{"formula": "tetragonal Ba5Ga", "sg": "P4/mmm, tetragonal", "case": "(110)-oriented surface, film 5.8 angstroms in thickness", "xc": "PBEsol", "DOS near EF (about ±0.2 eV) [states/eV per atom]": 1.573}
{"formula": "orthorhombic Sc4S3", "sg": "Cmmm, orthorhombic", "xc": "HISS", "DOS near EF (about ±0.4 eV) [states/eV per atom]": 0.411}